Simulation summary

Crystal	Functional	Nearest-neighbour Ti_ads–Si_surf distance [angstrom]	Shortest bond between an Ti atom of the adsorbate and an Ti atom of the surface [angstrom]	Nearest-neighbour N_ads–Ti_surf distance [angstrom]	Largest Ti-N bond length inside the adsorbate [angstrom]	Largest C-N bond length inside the adsorbate [angstrom]	Ti–C bond distance in the adsorbate [angstrom]
Ti(N(CH3)2)2 adsorbed on Si/Ti-terminated C54-TiSi2(131) (axes a < b < c)	rev-vdW-DF2	2.50	2.90	2.15	2.08	1.47	2.50